Simulation summary

* MoSi2 (No. 139), 0.2 at.% excess Mo: r2SCAN + transition-state theory with r2SCAN vibrations (remark: this method missed its lab check on diffusion in compounds; uses lower magnetic states in which it wasn't relaxed; may not be converged with the cell's size; a lower path may exist) local Arrhenius slope −kB ∂ln D/∂(1/T) at 300 °C for net-transport, non-tracer D of Si within the basal plane 1.37 eV, lg(D⊥c/(cm²/s)) of Si, net-transport non-tracer diffusivity, T = 100 °C -21.7, lg(D⊥c/(cm²/s)) of Si, net-transport non-tracer diffusivity, T = 300 °C -15.5, lg(D⊥c/(cm²/s)) of Si, net-transport non-tracer diffusivity, T = 400 °C -13.7, D0 of Si for net transport (not tracer), ⟂ c 0.0004 cm²/s, activation volume for net-transport (non-tracer) diffusion of Si in the basal plane 0.39 atomic volumes